DFT results

CH3NCH2* → CH3NCH* + H* on the Si-terminated Mo5Si3(110) surface; optB88-vdW//rev-vdW-DF2 (remark: the same calculation in rev-vdW-DF2 missed its lab check; the barrier may be too low, as DFT didn't follow the whole path); activation barrier from the adsorbed reactant 1.18 eV; energy of the transition state relative to the gas-phase reactant -1.11 eV